DFT results

| Formula | Method | Shortest interfacial contact distance [Å] | Interface dipole [eV] |
|---|---|---|---|
| cubic SrZrO3(100) with a Pt(100) overlayer | r2SCAN+rVV10 | 2.08 | 2.03 |